Computed values

Crystal & Symmetry & System & Functional & Remark & Result \\
\hline
alpha-PbO2-type GeO2 & Pbcn & - & DFT-LDA & - & conduction-band effective mass 0.23 m_0 \\
CaRuAsF & P4/nmm, tetragonal & (100) surface, 4.0 Å thin film & rev-vdW-DF2 & - & computed energy band gap 0.20 eV \\
Sc3Zn2Ga & P-3m1, trigonal & Zr on the Sc site (8-fold site), 1/18 substitution & DFT-LDA & - & D(E) averaged from about 0.4 eV below to about 0.4 eV above EF 0.751 states/eV per atom \\
ScHfTi2Sb2 & I4mm & Mo substituting for Ti, 1 in 10 & DFT (r2SCAN) & - & ΔE_sub 0.48 eV \\
Nb8Mo & I4/mmm & (100) surface, 9.8 Å film & DFT (r2SCAN) & - & surface energy σ 2.49 J/m² \\
Mn2Ga2Se5 & P-3m1 & - & DFT-LDA & not the ground state; doubtful & spin polarization near EF -4.97 % \\
Mg4IrRhGe2 & P-6m2 & (11-20) surface, 6.4 Å film & hybrid DFT (HSE06) & doubtful & D(E) averaged from about 0.2 eV below to about 0.2 eV above EF 0.384 states/eV per atom \\
BaLaPd2As2 & P-3m1, trigonal & neutral vacancy on the Pd sublattice, 24-atom cell, chemical potentials of the pure elements & PET-OMAD-S (machine-learned potential) & - & formation enthalpy 1.05 eV \\
Nb6NiCu & I4/mmm & (100) surface, 9.3 Å film & HISS & doubtful: it includes the strain energy of another functional's geometry & surface energy σ 2.36 J/m² \\
KTaO3 & Pm-3m & Ir substituting for Ta, 1 in 7 & MS0 & doubtful: it includes the strain energy of another functional's geometry & ΔE_sub 9.04 eV \\
HfNiGe & F-43m & (110) surface, 8.2 Å film & r2SCAN+rVV10 & - & computed energy band gap 0.17 eV \\
Sr3Ir4Ga4 & I-42m, tetragonal & Sn on the Ga site, 1/12 substitution & optB88-vdW & - & D(E) averaged from about 0.4 eV below to about 0.4 eV above EF 0.554 states/eV per atom \\
BaAlGeF & P4/nmm & (101) surface, 3.9 Å film & hybrid DFT (HSE06) & - & computed energy band gap 1.30 eV \\
Ca8PN4 & F-43m, cubic & C on the N site, C doping level: 6.25% & DFT (PBEsol) & doubtful: the average over energy may be far from the value at the Fermi level itself, and can even change the other way & D(E) averaged from about 0.4 eV below to about 0.4 eV above EF 0.246 states/eV per atom \\
PdCuAl2 & Fm-3m & (110) surface, 10.6 Å film & hybrid DFT (HSE06) & - & vacuum work function 4.76 eV \\
Nb5Ir4Rh & P4/mmm & (101) surface, 8.4 Å film & DFT (r2SCAN) & - & average nearest-neighbor distance 2.672 Å; slab thickness d between the centres of the outermost atoms 7.699 Å; min. internuclear distance 2.593 Å \\